Simulation summary

RbNaAgF₆ (space group C2) | HSE06 | max abs(m) in Ag atomic spheres 0.38 μB | max abs(m) in F atomic spheres 0.24 μB
ordered Ba₀.₅Sr₀.₅Mg (space group P4/mmm) | r2SCAN | Drude plasma energy ħΩ_p 3.69 eV | Fermi-surface rms average of v_F 4.83 ×10⁵ m/s | product of resistivity and mean free path 18.9 ×10⁻¹⁶ Ω m² | ħω_p,min 3.63 eV | largest principal value of ω_p 3.82 eV | resistivity–mean free path product along the best axis 17.8 ×10⁻¹⁶ Ω m²
ScTiBe₂Si₂ (space group P3̄m1) | r2SCAN | ρλ along the worst axis 17.4 ×10⁻¹⁶ Ω m²
YSnO₂N (space group P6₃cm) | r2SCAN | mean atoms-in-molecules (AIM) charge on Y 2.23 e | mean atoms-in-molecules (AIM) charge on Sn 2.26 e | mean atoms-in-molecules (AIM) charge on O -1.42 e | mean atoms-in-molecules (AIM) charge on N -1.65 e
GdTmAg₂Te₄ (space group Cmm2) | r²SCAN+rVV10 | electron effective mass for density of states calculations 1.1 m₀ | effective density of states for electrons at T = 300 K 2.8e+19 cm⁻³ | energy distance to the next-lowest conduction band with the same spin orientation 0.06 eV | m_h* 0.43 m₀ | DOS effective mass m*_DOS (holes) 0.42 m₀ | N_v at 300 K 6.9e+18 cm⁻³
CrMnIr₂ (space group Pmm2) | r2SCAN | ΔH_f -0.3 eV per atom
BiUS₄ (space group P2/m) | r²SCAN+rVV10 | V/N 27 Å^3/atom
Y₃Ag₄Ge₂Si₂ (space group Immm) | r2SCAN | ρλ along the worst axis 68.3 ×10⁻¹⁶ Ω m²
KAlBr₄ (potassium tetrabromoaluminate) (space group Pnna) | r²SCAN+rVV10 | principal EFG component V_zz at the K site 0.41 ×10²¹ V/m² | η of the EFG at K 0.65 | K quadrupolar coupling constant C_Q (absolute value) 0.599 MHz | highest K NQR frequency 0.320 MHz | principal EFG component V_zz at the Al site -0.40 ×10²¹ V/m² | η of the EFG at Al 0.60
Na2Pb2InBr7 (space group Imm2) | HSE06 | theoretical smallest direct gap 2.67 eV | theoretical band gap including spin-orbit coupling 1.70 eV | theoretical SOC-corrected minimum direct gap 1.70 eV
Li₃Ca₂MoO₆ (space group C2/m) | r²SCAN+U | ΔE_hull 61 meV/atom | density 3.59 g/cc
VCuZn6 (space group P4/mmm) | r2SCAN | density of electronic states at ε_F 0.41 per eV per atom
ordered YAs₀.₈P₀.₂ (space group I4/m) | r2SCAN | Y-4d N(E_F) per eV per Y atom 0.078 | As-4s N(E_F) per eV per As atom 0.00 | As-4p N(E_F) per eV per As atom 0.071 | P-3p N(E_F) per eV per P atom 0.060
NpB12H12 (space group P1) | r2SCAN | splitting between the top valence band and the next same-spin band 0.02 eV
SrCrRuP₂ (space group I4̄m2), 99Ru nuclear gamma resonance (NGR) spectrum | r2SCAN | Ru Mössbauer isomer shift with respect to ruthenium metal -0.35 mm/s | quadrupole coupling eQV_zz at the Ru site 0.30 mm/s | principal EFG component V_zz at the Ru site 3.88 ×10²¹ V/m² | η of the EFG at Ru 0.00
SrAg₂PuCl₈ (space group P1̄) | r²SCAN+rVV10 shifted to the HSE06 gap | refractive index for 589 nm light polarised at an angle of 42° to the b-axis 1.03 | refractive index at 589 nm for light polarized nearly perpendicular to the ab plane 1.89 | RI at 589 nm (vibration direction 40° from a) 2.76
CrPd₉Zn₂ (space group P4/mmm) | r²SCAN + spin-orbit coupling | magnetocrystalline anisotropy K -0.20 MJ/m³ | magnetocrystalline anisotropy (MCA) -0.22 meV per magnetic atom
ZrAuZnGa (space group Pmmm) | r2SCAN | interband ε_2 averaged over 800–2500 nm 26
Y₂MnIr₃ (space group P6₃/mmc) | r2SCAN | density of electronic states at ε_F 0.65 per eV per atom
Ti₆RhGa (space group Amm2) | r2SCAN | average atomic basin volume of titanium from Bader analysis 13.4 Å^3 | average atomic basin volume of rhodium from Bader analysis 26.7 Å^3 | average atomic basin volume of gallium from Bader analysis 23.0 Å^3
La3Sb2Se (space group P-3m1) | r²SCAN+rVV10 | theoretical energy gap 0.0 eV
Sr₂Ga₅Ge (space group Cmcm) | r2SCAN | imaginary part of the interband dielectric function at 3 eV 16 | imaginary part of the interband dielectric function at 5 eV 6.0
PbBiO₂I (lead bismuth oxyiodide) (space group Cmcm) | r2SCAN | conduction-band effective mass 0.34 m₀
Ti2Mn12P7 (space group P-6) | r2SCAN | C11 234 GPa | C12 53.1 GPa | C13 81.4 GPa | C33 201 GPa | C44 105 GPa